First-principles data

Ti4VAl10Ge5 (I4/m) | r²SCAN | net moment: 0.08 μB per atom
Ba4Mo3O12(SeO3) (P1) | r²SCAN | net moment: 0.00 μB per atom
Li4CaO (P4/nmm) | r²SCAN | net moment: 0.00 μB per atom
Rb5Ag42 (Cmmm) | r²SCAN+rVV10 | net moment: 0.00 μB per atom
Ac2CdAs4 (P21) | r²SCAN | net moment: 0.00 μB per atom
Cs2La4Th2Ge5Se7 (P1) | r²SCAN | net moment: 0.00 μB per atom
LaCuTe2 (P3m1) | r²SCAN+rVV10 | net moment: 0.00 μB per atom
Lu15ScTi7GeO40 (P1) | r²SCANh | net moment: 0.00 μB per atom
W3TeS5 (Cm) | r²SCAN+rVV10 | net moment: 0.00 μB per atom
TlCu3Te3 (Cmcm) | r²SCAN | net moment: 0.00 μB per atom
SrSn(PO4)2 (C2/c) | HSE06 | net moment: 0.00 μB per atom
Sr3Ag5 (R-3m) | r²SCAN+rVV10 | net moment: 0.00 μB per atom
Ni2RuMoRe2O11F (Amm2) | r²SCAN | net moment: 0.17 μB per atom
Ca2Gd3Si3O13 (P63/m) | r²SCAN (remark: the magnetic order is undecided) | net moment: 0.38 μB per atom
GdAg7GaV7F48 (Cm) | r²SCAN (remark: the magnetic order is undecided) | net moment: 0.11 μB per atom
H2BPO5 (P1) | r²SCAN+D4 | net moment: 0.00 μB per atom
CaLa8Ru27Si17C (Amm2) | r²SCAN | net moment: 0.00 μB per atom
YFe2B2 (I4/mmm) | r²SCAN (remark: the magnetic order is undecided) | net moment: 0.60 μB per atom
Ti(SO4)(OH)2 (P21/c) | r²SCAN | net moment: 0.00 μB per atom
LiMg23MnMo7N32 (Cm) | r²SCANh | net moment: 0.00 μB per atom
Ti2NbAu2B4 (P-3m1) | GGA-PBEsol | net moment: 0.00 μB per atom
antiperovskite La3SnN | r²SCAN+rVV10 | net moment: 0.00 μB per atom
KInO2 (Pbca) | r²SCAN | net moment: 0.00 μB per atom
Ca4Ga6O12(O2) (Fmm2) | HSE06 | net moment: 0.00 μB per atom